First-principles data

GaAlNP [No. 156], uniaxial [11-20] strain of -2.4%
functional: PBEsol
volume: 15.3 Å³ per atom

Zr2S3Se [P-3m1]
functional: PBE+D3(BJ)
mean electron mass: 0.55 electron masses

GeSi7 [Cm], started as Cm
functional: GFN1-xTB (tight binding)
volume: 22.3 Å³ per atom

ReSTe [No. 160], at a pressure of 1.5 GPa
functional: PBEsol
density of states within about 0.2 eV of the Fermi level: 0.715 states/eV per atom
mean Fermi velocity: 3.391 10⁵ m/s